Simulation summary

With DFT (PBEsol), we obtain for charge-compensated La/Ce co-doped polar orthorhombic Hf$_{0.5}$Zr$_{0.5}$O$_{2}$ (Pca2_1) with La on 12.5% and Ce on 6.25% of cation sites and vacancies on 3.12% of O sites (relaxed lattice parameters and positions (zero stress), one Hf$_{13}$Zr$_{13}$La$_{4}$Ce$_{2}$O$_{62}$ SQS, no configurational averaging) (remark: the polar phase is strongly distorted) an ε$_{r}$^S (static, mean) of 28.1, a low-frequency dielectric constant along [100], the long axis, at constant strain of 25.0, a clamped static relative permittivity along b of 28.6 and an ε$_{c}$ at fixed strain (static, polar axis) of 30.7.

With DFT-LDA, we obtain for anatase TiO2 with 1 Ba for Ti and 2 Ta for Ti in 16 formula units (lowest arrangement found, stress-free, space group P1, the ideal anatase cell's axes a ≤ b, single domain at 0 K and fixed strain) (remark: the same calculation in r2SCAN+rVV10 missed its lab check; the cell is polar, so this may be a frozen ferroelectric's response) an isotropic average of the static dielectric tensor of 32.9, a total (electronic + ionic) dielectric constant along a of 35.9, a static relative permittivity along the b axis of 41.4 and a static dielectric constant along c of 21.5.

Calculations on CaHfO$_{3}$ crystallized in a perovskite lattice ((001) film, -3% epitaxial strain, P21/m phase, pseudocubic a ≤ b, monodomain, at constant strain and T = 0 K) with r2SCAN+rVV10 with PBEsol's Born charges and ε∞ (remark: not checked against measurements) yield an isotropic average of the static dielectric tensor of 25.7, a through-thickness static relative permittivity of 30.9, a total (electronic + ionic) dielectric constant along a of 17.5, a static relative permittivity along the b axis of 28.8 and a static dielectric constant along c of 30.9.

Calculations on Si-doped m-Hf$_{0.5}$Zr$_{0.5}$O$_{2}$ (P21/c), 6.25 cat% Si (epitaxial constraint: polar phase (001), biaxial strain +3%, orientation of lowest energy for this phase, 1 SQS, Hf$_{15}$Zr$_{15}$Si$_{2}$O$_{64}$) with DFT (PBEsol) (remark: not checked against measurements) yield an ε$_{r}$^S (static, mean) of 19.1, a clamped static ε$_{⊥}$ with the long axis and the twofold axis in-plane of 20.7, an average ion-clamped dielectric constant ε$_{∞}$ of 4.99, a lowest principal clamped static permittivity ε^S of 16.7, an intermediate principal static dielectric constant at constant strain of 19.7 and a largest principal low-frequency dielectric constant, clamped (fixed strain) of 20.9.

With HSE06 hybrid DFT, we obtain for the tetragonal P42/nmc phase of HfO$_{2}$ with La (6.25% of cation sites) and Al (6.25% of cation sites), charge-balanced by vacancies on 3.12% of the O sublattice (relaxed lattice parameters and positions (zero stress), one Hf$_{28}$La$_{2}$Al$_{2}$O$_{62}$ SQS, no configurational averaging) (remark: the same calculation in r2SCAN+rVV10 missed its lab check; the tetragonal cell is distorted, and is tetragonal only on average) an ε$_{r}$^S (static, mean) of 25.1, a lowest principal clamped static permittivity ε^S of 22.5, an intermediate principal static dielectric constant at constant strain of 25.9 and a largest principal low-frequency dielectric constant, clamped (fixed strain) of 26.8.

Calculations on Pca2₁ Hf$_{0.5}$Zr$_{0.5}$O$_{2}$ with 3.12% Gd on cation sites and 1.56% F on anion sites (relaxed lattice parameters and positions (zero stress), one Zr$_{16}$Hf$_{15}$GdO$_{63}$F SQS, no configurational averaging) with r2SCAN meta-GGA yield an ε$_{r}$^S (static, mean) of 23.7, a low-frequency dielectric constant along [100], the long axis, at constant strain of 20.4, a clamped static relative permittivity along b of 25.6 and an ε$_{c}$ at fixed strain (static, polar axis) of 24.9.

Calculations on polar orthorhombic (Pca21) Hf0.5Zr0.5O2 with Y on 6.25% of the cation sites, Gd on 6.25% of the cation sites and compensating vacancies on 3.12% of the O sites (stress-free, one quasi-random Hf14Zr14Y2Gd2O62 cell) with DFT-LDA yield an ε$_{r}$^S (static, mean) of 24.8, a low-frequency dielectric constant along [100], the long axis, at constant strain of 20.9, a clamped static relative permittivity along b of 24.8 and an ε$_{c}$ at fixed strain (static, polar axis) of 28.7.

Calculations on monoclinic (P21/c) Hf0.5Zr0.5O2 with Al on 3.12% of the cation sites, Y on 3.12% of the cation sites and compensating vacancies on 1.56% of the O sites (stress-free, one quasi-random Hf15Zr15AlYO63 cell) with DFT (PBEsol) yield an ε$_{r}$^S (static, mean) of 19.6, a lowest principal clamped static permittivity ε^S of 16.5, an intermediate principal static dielectric constant at constant strain of 20.6 and a largest principal low-frequency dielectric constant, clamped (fixed strain) of 21.6.

With HSE06 hybrid DFT, we obtain for monoclinic (P21/c) Hf0.5Zr0.5O2 with Co on 3.12% of the cation sites and compensating vacancies on 1.56% of the O sites (stress-free, one quasi-random Zr16Hf15CoO63 cell) an ε$_{r}$^S (static, mean) of 17.9, a lowest principal clamped static permittivity ε^S of 15.3, an intermediate principal static dielectric constant at constant strain of 18.6 and a largest principal low-frequency dielectric constant, clamped (fixed strain) of 19.8.

Calculations on a rutile cell of 8 TiO$_{2}$ formula units in which 1 Al and 1 Ta occupy Ti sites (most stable configuration found, pseudomorphic (110) film on RuO$_{2}$, Cm symmetry, parent rutile axes a ≤ b, monodomain, 0 K, fixed strain) with DFT (PBEsol) (remark: the same calculation in r2SCAN+rVV10 missed its lab check; for one orientation of the dopants; the cell is polar, so this may be a frozen ferroelectric's response; undoped rutile TiO2 comes out much too soft) yield an isotropic average of the static dielectric tensor of 115, a through-thickness static relative permittivity of 87.5, a total (electronic + ionic) dielectric constant along a of 91.1, a static relative permittivity along the b axis of 91.1 and a static dielectric constant along c of 162.

Calculations on polar orthorhombic (Pca21) Hf0.5Zr0.5O2 with Ba on 3.12% of the cation sites and compensating vacancies on 1.56% of the O sites ((111) film at -1% biaxial strain, one quasi-random Zr16Hf15BaO63 cell) with DFT (PBEsol) (remark: not checked against measurements) yield an ε$_{r}$^S (static, mean) of 23.9, a clamped out-of-plane dielectric constant of the film (static) of 24.8, an average ion-clamped dielectric constant ε$_{∞}$ of 5.31, a low-frequency dielectric constant along [100], the long axis, at constant strain of 21.2, a clamped static relative permittivity along b of 25.3 and an ε$_{c}$ at fixed strain (static, polar axis) of 25.3.

Calculations on a SrTiO$_{3}$–SrHfO$_{3}$ perovskite superlattice with (111) orientation (single P21/c domain at 0 K, 1 then 3 cation planes repeated, cell clamped at its stress-free dimensions, pseudocubic axes c ≥ b ≥ a) with DFT-LDA (remark: not checked against measurements; omits the quantum motion that keeps real SrTiO3 non-polar) yield an isotropic average of the static dielectric tensor of 39.8, a static dielectric constant perpendicular to the layers of 36.7, a total (electronic + ionic) dielectric constant along a of 41.1, a static relative permittivity along the b axis of 39.2 and a static dielectric constant along c of 39.2.

Calculations on an anatase TiO$_{2}$ supercell of 8 formula units with 1 Y and 1 P substituting for Ti (stress-free monoclinic cell (Cm), most stable ordering examined, axes of the anatase prototype with a ≤ b, constant-strain values for one domain at 0 K) with DFT (PBEsol) (remark: the same calculation in r2SCAN+rVV10 missed its lab check; the anatase cell is partly reconstructed) yield an isotropic average of the static dielectric tensor of 26.3, a total (electronic + ionic) dielectric constant along a of 26.5, a static relative permittivity along the b axis of 36.3 and a static dielectric constant along c of 15.9.

With HSE06 hybrid DFT, we obtain for La-doped, O-deficient tetragonal HfO$_{2}$ (P42/nmc) with La on 12.5% of cation sites and compensating vacancies on 3.12% of O sites (relaxed lattice parameters and positions (zero stress), one Hf$_{28}$La$_{4}$O$_{62}$ SQS, no configurational averaging) (remark: the same calculation in r2SCAN+rVV10 missed its lab check; the tetragonal cell is distorted, and is tetragonal only on average; linear only in small fields; nearer to cubic than to tetragonal) an ε$_{r}$^S (static, mean) of 30.9, a lowest principal clamped static permittivity ε^S of 27.0, an intermediate principal static dielectric constant at constant strain of 27.5 and a largest principal low-frequency dielectric constant, clamped (fixed strain) of 38.2.

Calculations on monoclinic (P21/c) HfO2 with La on 12.5% of the cation sites and Nb on 12.5% of the cation sites (stress-free, one quasi-random Hf24La4Nb4O64 cell) with DFT-LDA yield an ε$_{r}$^S (static, mean) of 20.8, a lowest principal clamped static permittivity ε^S of 16.5, an intermediate principal static dielectric constant at constant strain of 21.7 and a largest principal low-frequency dielectric constant, clamped (fixed strain) of 24.3.

With r2SCAN meta-GGA, we obtain for the polar o-phase of ZrO$_{2}$ (space group Pca2_1) doped with Mo at 6.25% of cation sites and charge-balanced by vacancies on 3.12% of cation sites (relaxed lattice parameters and positions (zero stress), one Zr$_{29}$Mo$_{2}$O$_{64}$ SQS, no configurational averaging) an ε$_{r}$^S (static, mean) of 28.5, a low-frequency dielectric constant along [100], the long axis, at constant strain of 23.7, a clamped static relative permittivity along b of 29.2 and an ε$_{c}$ at fixed strain (static, polar axis) of 32.7.

Calculations on tetragonal (P42/nmc) HfO2 with Ti on 6.25% of the cation sites (clamped to the polar phase's (001) plane at -3% biaxial strain, in its own lowest orientation, one quasi-random Hf30Ti2O64 cell) with DFT (PBEsol) (remark: the same calculation in r2SCAN+rVV10 missed its lab check; the tetragonal cell is distorted, and is tetragonal only on average) yield an ε$_{r}$^S (static, mean) of 31.6, an out-of-plane static dielectric constant at fixed strain, with the fourfold axis along the film normal of 19.1, a lowest principal clamped static permittivity ε^S of 19.0, an intermediate principal static dielectric constant at constant strain of 33.6 and a largest principal low-frequency dielectric constant, clamped (fixed strain) of 42.4.

With DFT-LDA, we obtain for rutile TiO2 with 1 Mg for Ti and 2 interstitial H in 8 formula units (lowest arrangement found, stress-free, space group Cm, the ideal rutile cell's axes a ≤ b, single domain at 0 K and fixed strain) (remark: the same calculation in r2SCAN+rVV10 missed its lab check; undoped rutile TiO2 comes out much too soft) an isotropic average of the static dielectric tensor of 58.7, a total (electronic + ionic) dielectric constant along a of 44.8, a static relative permittivity along the b axis of 46.8 and a static dielectric constant along c of 84.6.

Calculations on La-doped, O-deficient tetragonal ZrO$_{2}$ (P42/nmc) with La on 6.25% of cation sites and compensating vacancies on 1.56% of O sites (epitaxial constraint: polar phase (111), biaxial strain -2%, orientation of lowest energy for this phase, 1 SQS, Zr$_{30}$La$_{2}$O$_{63}$) with r2SCAN meta-GGA (remark: the same calculation in r2SCAN+rVV10 missed its lab check; the tetragonal cell is distorted, and is tetragonal only on average; functionals disagree widely) yield an ε$_{r}$^S (static, mean) of 50.2, an out-of-plane static dielectric constant (constant strain, fourfold axis ~55° from the surface normal) of 63.5, a lowest principal clamped static permittivity ε^S of 20.5, an intermediate principal static dielectric constant at constant strain of 46.9 and a largest principal low-frequency dielectric constant, clamped (fixed strain) of 83.1.

Calculations on rock-salt MgO with 2 Be for Mg in 16 formula units (one quasi-random cell, (001) film clamped to the lattice of VN, space group P1, pseudocubic axes a ≤ b, single domain at 0 K and fixed strain) with r2SCAN+rVV10 with PBEsol's Born charges and ε∞ (remark: this method missed its lab check; r2SCAN+rVV10 misses the rise in permittivity seen in real (Be,Mg)O films) yield an isotropic average of the static dielectric tensor of 9.72, a through-thickness static relative permittivity of 10.9, a total (electronic + ionic) dielectric constant along a of 8.60, a static relative permittivity along the b axis of 9.61 and a static dielectric constant along c of 10.9.

Calculations on rutile-phase TiO$_{2}$ ((001) layer at 50% of the full epitaxial strain imposed by RuO$_{2}$, P42/mnm symmetry, ideal rutile setting with a ≤ b, single-domain response at constant strain and 0 K) with r2SCAN+rVV10 with PBEsol's Born charges and ε∞ (remark: this method missed its lab check; functionals disagree over twofold along one direction; undoped rutile TiO2 comes out much too soft) yield an isotropic average of the static dielectric tensor of 224, a through-thickness static relative permittivity of 300, a total (electronic + ionic) dielectric constant along a of 186, a static relative permittivity along the b axis of 186 and a static dielectric constant along c of 300.

With r2SCAN meta-GGA, we obtain for Ce-doped tetragonal HfO$_{2}$ (P42/nmc) with 6.25% of the cation sites substituted (epitaxial constraint: polar phase (111), biaxial strain +1%, orientation of lowest energy for this phase, 1 SQS, Hf$_{30}$Ce$_{2}$O$_{64}$) (remark: the same calculation in r2SCAN+rVV10 missed its lab check; the tetragonal cell is distorted, and is tetragonal only on average) an ε$_{r}$^S (static, mean) of 31.7, an out-of-plane static dielectric constant (constant strain, fourfold axis ~55° from the surface normal) of 25.6, a lowest principal clamped static permittivity ε^S of 18.9, an intermediate principal static dielectric constant at constant strain of 29.8 and a largest principal low-frequency dielectric constant, clamped (fixed strain) of 46.5.

Calculations on Sc-doped, O-deficient tetragonal Hf$_{0.5}$Zr$_{0.5}$O$_{2}$ (P42/nmc) with Sc on 12.5% of cation sites and compensating vacancies on 3.12% of O sites (epitaxial constraint: polar phase (111), biaxial strain 0%, orientation of lowest energy for this phase, 1 SQS, Hf$_{14}$Zr$_{14}$Sc$_{4}$O$_{62}$) with r2SCAN+rVV10 (remark: this method missed its lab check) yield an ε$_{r}$^S (static, mean) of 47.6, an out-of-plane static dielectric constant (constant strain, fourfold axis ~55° from the surface normal) of 38.0, a lowest principal clamped static permittivity ε^S of 20.0, an intermediate principal static dielectric constant at constant strain of 48.6 and a largest principal low-frequency dielectric constant, clamped (fixed strain) of 74.2.

With DFT (PBEsol), we obtain for Mg-doped, O-deficient tetragonal HfO$_{2}$ (P42/nmc) with Mg on 3.12% of cation sites and compensating vacancies on 1.56% of O sites (epitaxial constraint: polar phase (111), biaxial strain +2%, orientation of lowest energy for this phase, 1 SQS, Hf$_{31}$MgO$_{63}$) (remark: the same calculation in r2SCAN+rVV10 missed its lab check; the tetragonal cell is distorted, and is tetragonal only on average; linear only in small fields) an ε$_{r}$^S (static, mean) of 33.5, an out-of-plane static dielectric constant (constant strain, fourfold axis ~55° from the surface normal) of 29.3, a lowest principal clamped static permittivity ε^S of 19.0, an intermediate principal static dielectric constant at constant strain of 29.7 and a largest principal low-frequency dielectric constant, clamped (fixed strain) of 51.8.

With DFT-LDA, we obtain for rutile-phase TiO$_{2}$ ((111) layer at 50% of the full epitaxial strain imposed by RhO$_{2}$, C2/m symmetry, ideal rutile setting with a ≤ b, single-domain response at constant strain and 0 K) (remark: the same calculation in r2SCAN+rVV10 missed its lab check; its symmetry isn't settled; undoped rutile TiO2 comes out much too soft) an isotropic average of the static dielectric tensor of 268, a through-thickness static relative permittivity of 325, a total (electronic + ionic) dielectric constant along a of 220, a static relative permittivity along the b axis of 220 and a static dielectric constant along c of 365.

Calculations on Si-doped m-HfO$_{2}$ (P21/c), 6.25 cat% Si (epitaxial constraint: polar phase (111), biaxial strain 0%, orientation of lowest energy for this phase, 1 SQS, Hf$_{30}$Si$_{2}$O$_{64}$) with DFT (PBEsol) (remark: not checked against measurements; the monoclinic phase is strongly distorted) yield an ε$_{r}$^S (static, mean) of 24.8, a clamped out-of-plane static permittivity, long axis ≈55° and twofold axis ≈55° from the film normal, normal within its acute angle of 20.8, an average ion-clamped dielectric constant ε$_{∞}$ of 4.86, a lowest principal clamped static permittivity ε^S of 16.5, an intermediate principal static dielectric constant at constant strain of 23.6 and a largest principal low-frequency dielectric constant, clamped (fixed strain) of 34.2.

With DFT-LDA, we obtain for the polar Pca2₁ phase of Hf$_{0.5}$Zr$_{0.5}$O$_{2}$ with 3.12 cat.% Te (relaxed lattice parameters and positions (zero stress), one Zr$_{16}$Hf$_{15}$TeO$_{64}$ SQS, no configurational averaging) an ε$_{r}$^S (static, mean) of 23.6, a low-frequency dielectric constant along [100], the long axis, at constant strain of 21.4, a clamped static relative permittivity along b of 26.0 and an ε$_{c}$ at fixed strain (static, polar axis) of 23.4.

With r2SCAN+rVV10 with PBEsol's Born charges and ε∞, we obtain for rutile-phase TiO$_{2}$ ((111) layer at 25% of the full epitaxial strain imposed by MoO$_{2}$, C2/c symmetry, ideal rutile setting with a ≤ b, single-domain response at constant strain and 0 K) (remark: this method missed its lab check; undoped rutile TiO2 comes out much too soft) an isotropic average of the static dielectric tensor of 224, a through-thickness static relative permittivity of 246, a total (electronic + ionic) dielectric constant along a of 169, a static relative permittivity along the b axis of 169 and a static dielectric constant along c of 336.

Calculations on perovskite SrTiO$_{3}$:Ca (6 Ca_Sr per 8 f.u.) (monodomain at 0 K and constant strain, one unstressed quasi-random configuration, SG P42mc, pseudocubic lattice parameters a ≤ b ≤ c) with DFT-LDA (remark: the same calculation in r2SCAN+rVV10 missed its lab check; the perovskite cell's tilts and polarity may come from its cation order; the cell is polar, so this may be a frozen ferroelectric's response; omits the quantum motion that keeps real SrTiO3 non-polar) yield an isotropic average of the static dielectric tensor of 106, a total (electronic + ionic) dielectric constant along a of 135, a static relative permittivity along the b axis of 135 and a static dielectric constant along c of 47.6.

Calculations on polar orthorhombic (Pca21) Hf0.5Zr0.5O2 with Y on 12.5% of the cation sites and compensating vacancies on 3.12% of the O sites ((001) film at -2% biaxial strain, one quasi-random Hf14Zr14Y4O62 cell) with r2SCAN meta-GGA (remark: not checked against measurements) yield an ε$_{r}$^S (static, mean) of 23.3, a clamped out-of-plane dielectric constant of the film (static) of 27.5, an average ion-clamped dielectric constant ε$_{∞}$ of 4.72, a low-frequency dielectric constant along [100], the long axis, at constant strain of 19.8, a clamped static relative permittivity along b of 22.7 and an ε$_{c}$ at fixed strain (static, polar axis) of 27.5.

With r2SCAN+rVV10, we obtain for Pb-doped, O-deficient tetragonal ZrO$_{2}$ (P42/nmc) with Pb on 3.12% of cation sites and compensating vacancies on 1.56% of O sites (relaxed lattice parameters and positions (zero stress), one Zr$_{31}$PbO$_{63}$ SQS, no configurational averaging) (remark: this method missed its lab check; functionals disagree widely) an ε$_{r}$^S (static, mean) of 52.6, a lowest principal clamped static permittivity ε^S of 19.7, an intermediate principal static dielectric constant at constant strain of 69.0 and a largest principal low-frequency dielectric constant, clamped (fixed strain) of 69.1.

With DFT (PBEsol), we obtain for Ti-site co-substituted SrTiO$_{3}$ perovskite (1 Y + 1 Nb, 4-f.u. cell) (most favorable arrangement found, cell and ions relaxed, space group P1, pseudo-cubic axes with a ≤ b ≤ c, monodomain fixed-strain response at 0 K) (remark: the same calculation in r2SCAN+rVV10 missed its lab check; the cell is polar, so this may be a frozen ferroelectric's response; omits the quantum motion that keeps real SrTiO3 non-polar) an isotropic average of the static dielectric tensor of 40.5, a total (electronic + ionic) dielectric constant along a of 37.6, a static relative permittivity along the b axis of 36.2 and a static dielectric constant along c of 47.6.